{"compound": "stannite Cu2ZnSiTe4", "system": "As_Si defect, 1-in-4 replacement", "method": "r2SCAN", "lattice parameter along the a axis [Å]": 6.001, "lattice constant c [Å]": 11.95, "average distance from the dopant site to its 4 nearest neighbors [Å]": 2.729, "volumetric strain based on volume per atom [%]": 1.204}
{"compound": "Ba2LiAg3In4", "space_group": "P-4m2", "method": "r2SCAN", "lattice parameter along the a axis [Å]": 4.869, "lattice constant c [Å]": 11.41, "ρ_calc [g/cm^3]": 6.535, "avg. NN distance r_NN [Å]": 2.992, "average bond length from In to its 4 closest atoms [Å]": 2.833}